compound; space group; system; theory; remark; formation energy [eV]
Ca2Pt3Zn; R-3m, rhombohedral; neutral H_i, supercell size: 24 atoms, reference: pure elements; GGA-PBEsol; -; 0.0
Mg3LaAl8; P3; neutral Mg-on-Al antisite (site 2 of 4), 36-atom cell, from the pure elements; HSE; doubtful: it includes the strain energy of another functional's geometry; 0.5
NbPt6Sn; P4/mmm; neutral H interstitial, 32-atom cell, from the pure elements; PET-MAD-S 1.6 (machine-learned potential); -; 1.1
MgPt4PdSb; P4/mmm, tetragonal; neutral Pd_Mg, supercell size: 28 atoms, reference: pure elements; r²SCAN; -; 2.5
InAl4P2As3; Cm, monoclinic; neutral V_P (next to 2 Al and 2 In), supercell size: 30 atoms, reference: pure elements; r2SCAN+rVV10; doubtful: it includes the strain energy of another functional's geometry; 3.7
Ca5MnSe6; C2/m, monoclinic; neutral Mn_i, supercell size: 36 atoms, reference: pure elements; SevenNet-0 (machine-learned potential); -; 1.7
V12Al3Ge; Pmmm, orthorhombic; neutral vanadium on the aluminum site (site 2 of 2), supercell size: 32 atoms, reference: pure elements; WC; doubtful: it includes the strain energy of another functional's geometry; 0.3
Al2O3 (aluminum(III) oxide); Cm, monoclinic; neutral V_Al, oxygen-rich, 30 atoms/cell; MACE-MPA-0 (machine-learned potential); -; 4.6
Ca2Pt4NiGe3; P-4m2, tetragonal; neutral V_Ca, supercell size: 30 atoms, reference: pure elements; r²SCAN; -; 3.5
MnFe2Rh9; P4/mmm; neutral Rh vacancy (site 1 of 4), 48-atom cell, from the pure elements; r2SCAN+rVV10; "not the ground state; doubtful: it includes the strain energy of another functional's geometry"; 2.2
Ba2Au2Al6Si3; I4mm, tetragonal; neutral V_Si (site 2 of 3), supercell size: 26 atoms, reference: pure elements; vdW-DF2; doubtful: it includes the strain energy of another functional's geometry; 0.1
Ti5Pd3; P4/mmm; neutral Pd vacancy (site 2 of 2), 32-atom cell, Ti-rich; HSE; doubtful: it includes the strain energy of another functional's geometry; 1.4